First-principles data

the intermediate in the aqueous oxidation of the Si-Si bond of SiH(SiH3)F-SiH3 (a cluster model of silicon) by H2O2 with HCl (3 further explicit waters, etchant at 1 mol/L, its parts already together, multistep oxidation; at this point: adduct) was studied in ωB97M-V/SMD//B3LYP-D4, where its Si–Si(leaving group) Wiberg bond index equals 0.94, its net atomic charge of the silicon centre from intrinsic atomic orbitals equals 0.76 e, its leaving-silicon IAO charge equals 0.34 e and its bond order (Wiberg) of the new Si–O linkage equals 0.34.

the intermediate in the aqueous oxidation of the Si-Si bond of SiH(OSiH3)(SiH3)-SiH3 (a cluster model of silicon's native oxide) by H2SO5 (3 further explicit waters, etchant at 1 mol/L, its parts already together, multistep oxidation; at this point: adduct) was studied in ωB97M-V/SMD//B3LYP-D4, where its Si–Si(leaving group) Wiberg bond index equals 0.92, its net atomic charge of the silicon centre from intrinsic atomic orbitals equals 0.71 e and its leaving-silicon IAO charge equals 0.37 e.

the second transition state in the aqueous oxidation of the Si-Si bond of Si(OH)3-Si(SiH3)2GeH3 (a cluster model of SiGe) by HO2⁻ (3 further explicit waters, etchant at 1 mol/L, multistep oxidation; at this point: Si-O forms, Si-Si breaks, O-O breaks and 2 H transfers) was studied in ωB97M-V/SMD//B3LYP-D4, where its Si–Si(leaving group) Wiberg bond index equals 0.57, its net atomic charge of the silicon centre from intrinsic atomic orbitals equals 1.66 e and its leaving-silicon IAO charge equals -0.17 e.

Within ωB97M-V/SMD//B3LYP-D4, the first transition state in the aqueous oxidation of the Si-Si bond of SiH-Si at a corner of a ten-atom cage cut from silicon and capped with H, as on a (111) face (a cluster model of silicon) by peracetic acid with HF (3 further explicit waters, etchant at 1 mol/L, its parts already together, multistep oxidation; at this point: Si-O forms and H transfer) is found to have a Si–Si(leaving group) Wiberg bond index of 0.96, a net atomic charge of the silicon centre from intrinsic atomic orbitals of 0.33 e, a leaving-silicon IAO charge of 0.20 e and a Wiberg bond order of the Si–O bond being formed of 0.29.

the second transition state in the aqueous oxidation of the Si-Si bond of SiH2-Si on an edge of a ten-atom cage cut from silicon and capped with H, as on a (100) face (a cluster model of silicon) by peracetic acid with HF (3 further explicit waters, etchant at 1 mol/L, its parts already together, multistep oxidation; at this point: Si-O forms, Si-Si breaks and O-O breaks) was studied in ωB97M-V/SMD//B3LYP-D4, where its Si–Si(leaving group) Wiberg bond index equals 0.77, its net atomic charge of the silicon centre from intrinsic atomic orbitals equals 0.59 e and its leaving-silicon IAO charge equals 0.01 e.

the transition state in the aqueous cleavage of the Si-Si bond of SiH2(OH)-SiH3 (a cluster model of silicon) by acid hydrolysis with H3O⁺ (3 further explicit waters, etchant at 1 mol/L, direct path with no adduct; at this point: Si-O forms, Si-Si breaks and 3 H transfers) was studied in ωB97M-V/SMD//B3LYP-D4, where its Si–Si(leaving group) Wiberg bond index equals 0.23, its net atomic charge of the silicon centre from intrinsic atomic orbitals equals 1.31 e, its leaving-silicon IAO charge equals -0.25 e and its Wiberg bond order of the Si–O bond being formed equals 0.66.

the second intermediate in the aqueous oxidation of the Si-Si bond of Si(OH)2-Si on an edge of a ten-atom cage cut from silicon and capped with H, as on a (100) face (a cluster model of silicon) by H2O2 with HCl (3 further explicit waters, etchant at 1 mol/L, its parts already together, multistep oxidation; at this point: adduct) was studied in ωB97M-V/SMD//B3LYP-D4, where its Si–Si(leaving group) Wiberg bond index equals 0.90, its net atomic charge of the silicon centre from intrinsic atomic orbitals equals 1.06 e and its leaving-silicon IAO charge equals 0.00 e.

the first transition state in the aqueous oxidation of the Si-Si bond of SiF3-SiH3 (a cluster model of silicon) by H2O2 with NH3 (3 further explicit waters, etchant at 1 mol/L, its parts already together, multistep oxidation; at this point: Si-O forms) was studied in ωB97M-V/SMD//B3LYP-D4, where its Si–Si(leaving group) Wiberg bond index equals 0.92, its net atomic charge of the silicon centre from intrinsic atomic orbitals equals 1.65 e, its leaving-silicon IAO charge equals 0.33 e and its Wiberg bond order of the Si–O bond being formed equals 0.21.

the intermediate in the aqueous oxidation of the Si-Si bond of SiH(SiH3)(OH)-SiH3 (a cluster model of silicon) by H2O2 with HCl (3 further explicit waters, etchant at 1 mol/L, its parts already together, multistep oxidation; at this point: adduct) was studied in ωB97M-V/SMD//B3LYP-D4, where its Si–Si(leaving group) Wiberg bond index equals 0.97, its net atomic charge of the silicon centre from intrinsic atomic orbitals equals 0.61 e and its leaving-silicon IAO charge equals 0.39 e.

Within ωB97M-V/SMD//B3LYP-D4, the second transition state in the aqueous cleavage of the Si-Si bond of SiH(SiH3)F-SiH3 (a cluster model of silicon) by OH⁻ with N(CH3)4⁺ (3 further explicit waters, etchant at 1 mol/L, its parts already together, associative path; at this point: Si-Si breaks and H transfer) is found to have a Si–Si(leaving group) Wiberg bond index of 0.07, a net atomic charge of the silicon centre from intrinsic atomic orbitals of 1.27 e and a leaving-silicon IAO charge of -0.28 e.

the first transition state in the aqueous cleavage of the Si-Si bond of Si(OSiH3)(SiH3)2-SiH3 (a cluster model of silicon under its native oxide) by HF2⁻ (3 further explicit waters, etchant at 1 mol/L, associative path; at this point: Si-F forms and 2 H transfers) was studied in ωB97M-V/SMD//B3LYP-D4, where its Si–Si(leaving group) Wiberg bond index equals 0.96, its net atomic charge of the silicon centre from intrinsic atomic orbitals equals 0.47 e, its leaving-silicon IAO charge equals 0.40 e and its Wiberg bond order of the Si–F bond being formed equals 0.07.

Within ωB97M-V/SMD//B3LYP-D4, the first transition state in the aqueous cleavage of the Si-Si bond of Si(OH)3-Si(SiH3)(GeH3)2 (a cluster model of SiGe) by HF (3 further explicit waters, etchant at 1 mol/L, associative path; at this point: Si-F forms and H transfer) is found to have a Si–Si(leaving group) Wiberg bond index of 0.86, a net atomic charge of the silicon centre from intrinsic atomic orbitals of 1.58 e, a leaving-silicon IAO charge of -0.17 e and a Wiberg bond order of the Si–F bond being formed of 0.21.

the second transition state in the aqueous oxidation of the Si-Si bond of SiF3-Si(OH)3 (a cluster model of silicon) by peracetic acid (3 further explicit waters, etchant at 1 mol/L, multistep oxidation; at this point: Si-O forms, Si-Si breaks, O-O breaks and H transfer) was studied in ωB97M-V/SMD//B3LYP-D4, where its Si–Si(leaving group) Wiberg bond index equals 0.61, its net atomic charge of the silicon centre from intrinsic atomic orbitals equals 1.67 e and its leaving-silicon IAO charge equals 1.47 e.